compound, symmetry, case, functional, remark, result
interstitial O atom at the asymmetric 53° (12 -10 -2 3)/(-4 -6 10 13) GB in hcp Ru, -, "ML-potential energy ranking 2 of 161 (1 = lowest energy), solute loading 0.77 atoms per nm²", r²SCAN, not checked against measurements, segregation energy from its most stable site in bulk Ru (negative if bound) -2.50 eV
amorphous InGaZnO4 with a low mass density of 5.53 g cm⁻³, -, "O atom (bonded to 3 In and 1 Zn; 3.42 Å from the defect) at an O vacancy (charge 0; the missing O was bonded to 1 In, 1 Ga and 1 Zn; nearest metals Zn at 2.2 Å, In at 2.2 Å, Ga at 2.6 Å, Zn at 3.2 Å and Zn at 3.3 Å)", r²SCAN, such values missed their lab check; a learned potential made the glass; it may ionize in a larger cell, quadrupole coupling C_Q of ¹⁷O -1.80 MHz; field-gradient asymmetry η 0.32
the aqueous half-reaction [MoO2F3(H2O)]⁻ + H⁺ + e⁻ ⇌ [MoOF3(OH)(H2O)]⁻, -, -, LC-ωPBE-D3(BJ)/SMD//B3LYP-D4 with no outer waters, the same calculation in ωB97M-V/SMD missed its lab check; the method's mean absolute error on like measurements is 0.44 V, standard reduction potential vs SHE 0.43 V
amorphous Al2O3 with 7.2 OH per nm², -, "C atom (in C10H31N5Ta; bonded to 3 H and N; one of 10 alike) of reacted Ta(NMe2)5 (turned into C10H31N5Ta (with H from the slab, on O)), coverage 0.45 per nm²", r2SCAN on r2SCAN+rVV10 geometries, "one small patch, and a learned potential made the glass; the surface is metastable, as it has a lower form; other products may be lower", "Bader charge of C (ground state) 0.32 e; Bader charge of C (with the core hole, counting its charge) -0.72 e; adsorbate's gain of Bader electrons with the core hole (which overstates the charge transfer) 0.07; range of the initial-state C 1s shifts over the like atoms (highest less lowest) 0.54 eV"
the reaction SiH2F* → SiHF* + H* on Si-terminated TaSi2(10-12), -, -, r2SCAN+rVV10//rev-vdW-DF2, not checked against measurements; the surface itself rearranges, reaction energy (each species adsorbed separately) -0.37 eV
amorphous InGaZnO_x (In/Ga/Zn molar ratio 10/1/1), -, "O atom (neighbours In at 2.11 Å (which has 6 O), In at 2.12 Å (4 O), Zn at 2.13 Å (4 O), In at 2.28 Å (3 O); 3.35 Å from the defect) at an O vacancy (charge 0; the missing O was bonded to 3 In; nearest metals In at 1.3 Å, In at 1.9 Å, In at 2.5 Å, In at 3.6 Å and In at 3.6 Å), smeared by 1 eV, energy axis anchored to the peak position measured for ZnO", r2SCAN with half a core hole, not checked against measurements; a learned potential made the glass; includes a lasting rearrangement of the glass, peak cross-section of the O K-edge absorption (1st of 3 peaks) 1.13 Mb; peak cross-section of the O K-edge absorption (2nd of 3 peaks) 0.90 Mb; peak cross-section of the O K-edge absorption (3rd of 3 peaks) 0.42 Mb
the aqueous cleavage of the Si-Br bond of Si(SiH3)3-Br (a cluster model of silicon after a halogen's etch) by HO2⁻ (keeping its O-O bond), -, "3 further explicit waters, etchant at 1 mol/L, associative path", ωB97M-V/C-PCM//B3LYP-D4, this method missed its lab check, "Gibbs energy of the reactant complex relative to the separated reactants (25 °C) 27.5 kJ/mol; Gibbs energy of the intermediate relative to the separated reactants (adduct, 25 °C) -14.6 kJ/mol; Gibbs energy of the second transition state relative to the separated reactants (Si-Br breaks and H transfer, 25 °C) -4.8 kJ/mol; Gibbs energy of the product complex relative to the separated reactants (25 °C) -87.3 kJ/mol"
regular O atom near the interface of amorphous Al2O3 on ZnO(11-20), -, "0.8 Å into the amorphous Al2O3 from interface 2, total charge +1, reaction: O-H → H on another O, sought towards the channel's middle", HSE06 + transition-state theory with a kT/h prefactor, one path at one site in one model; the products have a lower arrangement; not checked against measurements, log10 of the zero-point-corrected reverse rate per second (at 125 °C) 2.6; log10 of the zero-point-corrected reverse rate per second (at 400 °C) 7.0
bare (0001)-oriented cobalt surface, -, "ordered monolayer of the thiol C4H10S (R-SH → RS* + ½ H2, R = butyl), coverage 5.44 molecules nm⁻², 2 per surface cell", optB88-vdW on rev-vdW-DF2 geometries, not checked against measurements; uncertain by about 0.2 μB, change in the ferromagnetic slab's spin moment on coating -0.4 μB per molecule
monoclinic HfO2, P21/c, "Ti on Hf's site next to interstitial F, in its lowest form at each charge", HSE, not checked against measurements, transition level above valence band (-1/-2) 3.93 eV; pressure coefficient of the transition level's height above the valence band (-1/-2) 23 meV/GPa; pressure coefficient of the transition level's depth below the conduction band (-1/-2) -23 meV/GPa
a-SiO2 with Si-CH3 species at an areal density of 4.1 nm⁻², -, "etch step (*O)3Si(CH3) + HCl(g) → (*O)3SiCl + CH4(g) (HCl replacing CH3), at the Si atom initially coordinated to three O at 1.61, 1.64 and 1.66 Å and one C at 1.84 Å, breaking the 1.84 Å bond, 1.45 nm² supercell", RPBE//r2SCAN+rVV10, not checked against measurements; may include the release of crowding strain; one patch of a glass that a learned potential made; one site of one small amorphous model, "reaction energy (from the separated reactants to the separated products) -0.96 eV; reaction energy (from the separated reactants to the adsorbed products, before desorption) -0.86 eV; desorption energy of the gaseous product -0.11 eV"
N(CH3)2(ads) → CH3NCH2(ads) + H(ads) on Al-terminated Al3Ta(110), -, -, harmonic transition-state theory on r2SCAN+rVV10//rev-vdW-DF2, the same calculation in rev-vdW-DF2 missed its lab check on barriers, "log10 of the forward rate constant in s⁻¹ (200 °C) -1.3; log10 of the forward rate constant in s⁻¹ (300 °C) 1.3; log10 of the forward rate constant in s⁻¹ (400 °C) 3.1; log10 of the backward rate constant in s⁻¹ (300 °C, per site at unit coverages) 9.6"
an isolated pair of neutral O and Cr atoms, -, "lowest electronic state found, head-on collision, by centre-of-mass energy", scalar-relativistic r2SCAN, not checked against measurements, distance of closest approach (at 1 eV) 1.232 Å; distance of closest approach (at 3 eV) 1.190 Å; distance of closest approach (at 10 eV) 1.085 Å; distance of closest approach (at 30 eV) 0.926 Å; distance of closest approach (at 100 eV) 0.724 Å; distance of closest approach (at 300 eV) 0.553 Å
arsenic on the boron site in freestanding monolayer h-BN, -, -, HSE, the conduction band edge is a weakly bound state; such values missed their lab check, transition level below conduction band (+1/0) 6.11 eV
amorphous gallium zinc oxide (1:2 Ga:Zn) with one O replaced by F, -, "charge -1, as a fluoride ion, with two electrons trapped near it, with F bonded to Ga at 2.04 Å, Zn at 2.06 Å, Zn at 2.15 Å", r²SCAN, a learned potential made the glass, "highest harmonic wavenumber of the defect's atoms, with the host held 386 cm-1; Bader charge of that F -0.80 e"
Ir–Cl bond scission in IrCl* to give Ir* and Cl* on O-modified Ir(111) (9.7 O adatoms per nm²), -, in-plane cell area 1.03 nm², RPBE//rev-vdW-DF2, "the barrier may be too high, as the path starts above the reactants' lowest state; the saddle has no imaginary mode on a rigid slab; the layer rearranges into a higher form than its reference, and a lower one may exist; the search may have missed a lower arrangement of the layer", "energy of the transition state less that on the clean surface, both relative to the gas 1.45 eV"